HSE06@PBE run on silicon disulfide (space group #9) finished: calculated Eg = 3.8 eV
HSE06+BSE run on Ca2Hf3O8 (space group C2/m), +1.5% shear strain between [100] and [010] finished: Eb^exc of the direct-exciton ground state = 0.800 eV, lowest bright exciton energy = 5.235 eV, BSE refractive index at 589 nm = 2.011
HSE06 run on 3R delafossite CuYO2, -1% biaxial strain parallel to (11-20) finished: calculated Eg = 3.9 eV [observed: unstrained CuYO2 (phase not stated): optical gap 3.5 eV]
r2SCAN run on TiZr2HfO8 (space group #6) finished: average volume per atom = 20 Å³ per atom
HSE06 run on MgNaBN2 (space group #119) finished: calculated Eg = 3.0 eV
r2SCAN run on GaAl2NP2 (space group Imm2), at 4.5 GPa finished: average volume per atom = 16 Å³ per atom
r2SCAN run on NbLa2KO6 (space group #12), +3% biaxial strain parallel to (010), zero out-of-plane strain (remark: without LO-TO splitting) finished: highest-frequency Γ mode without LO–TO splitting = 770 1/cm
v2-sregTM run on TiZrSi (space group #139) finished: calculated Eg = 0.0 eV